DFT results

Task: estimate the HSE06+D3 result for trigonal Pt₃Sn₂S₅Se₅ [No. 156].
Answer: calculated band gap 0.8 eV